Calculated properties

Compound  Space group  Case  Functional  Remark  Result  measured
YAlO3  Pnma  Pb substituting for Y, 1 in 8  rSCAN  -  net spin magnetic moment per cell 1 μ_B; highest spin magnetic moment among all atomic sites 0.229 μ_B  -
CaYZn4  Immm  neutral Ca-site vacancy, 24-atom cell, μ_i = μ_i(pure element)  r²SCAN  -  ΔE_f 2.71 eV  -
Ta2Mo (100) surface  C2/m  8.0 Å thick  r²SCAN  -  surface energy σ 3.15 J m⁻²  -
TaRh7  Fm-3m  -  HSE06  -  DOS within ~0.4 eV of E_F 0.736 states/eV per atom  -
CuNiSbS3  P212121  (010) surface, 11.1 Å film  r2SCAN+rVV10  -  electron affinity χ 5.07 eV  -
In2GaN3  Cc  Al at the Ga position, 1 out of 6  RS-DDH  -  computed width of the largest electronic gap close to E_F 1.353 eV; computed gap between the highest occupied and lowest unoccupied levels 1.353 eV  -
hexagonal barium metatitanate  P63/mmc  Se at the O position (site 1 of 2), 1 out of 18  DD-RSH-CAM  -  computed width of the largest electronic gap close to E_F 2.324 eV; computed gap between the highest occupied and lowest unoccupied levels 2.324 eV  undoped BaTiO3 (tetragonal, P4mm): band gap 3.26 eV (298 K)
WPd2 (100) surface  Immm  6.9 Å thick  r²SCAN  -  DOS within ~0.2 eV of E_F 0.829 states/eV per atom  -
Mg2ZnS3  Cc  In at the Zn position, 1 out of 6  PBEsol  doubtful: the moment doesn't fit the electron count, so bands are partly filled on this k-mesh  computed width of the largest electronic gap close to E_F 2.234 eV; computed gap between the highest occupied and lowest unoccupied levels 0.000 eV  -
WO3  P-421m  Mg substituting for W, 1 in 8  r²SCAN  -  net spin magnetic moment per cell 2 μ_B; highest spin magnetic moment among all atomic sites 1.216 μ_B  -
Ta7Ni6 (10-11) surface  R-3m  12.5 Å thick  r²SCAN  -  surface energy σ 3.02 J m⁻²  -
Ta2NbWS8  P3m1  P at the S position (site 4 of 8), 1 out of 32  rVV10  -  substitutional energy 2.08 eV  -
IrGe2  Fm-3m  neutral Ir-site vacancy, supercell size: 24 atoms, chemical potential limit: Ge-rich  mBEEF  doubtful: it includes the strain energy of another functional's geometry  ΔE_f 1.85 eV  -
HfTa3Si2  Fmm2  neutral Hf-site vacancy, 36-atom supercell  r²SCAN  -  DOS within ~0.4 eV of E_F 0.526 states/eV per atom  -
MnCo2Sn  Fm-3m  -  LDA  -  DOS within ~0.4 eV of E_F 0.525 states/eV per atom; highest spin magnetic moment among all atomic sites 3.027 μ_B  ordered moment 3.6 μB (L2_1, for Mn)
CsReCl6 (11-20) surface  R-3  14.0 Å thick  r²SCAN  -  surface energy σ 0.06 J m⁻²  -